Computed values

According to GGA-PBEsol, a neutral O self-interstitial in La3InO3 [#12] (28-atom simulation cell, with respect to the elemental phases) (remark: doubtful: it relaxed to a cell whose proportions differ from the given one's by over 8%) has a defect formation energy of -4.23 eV.
According to MS0, a neutral Au interstitial in Hf4AuZn3 [Pmm2] (32-atom cell, from the pure elements) (remark: doubtful: it includes the strain energy of another functional's geometry) has a defect formation energy of -0.01 eV.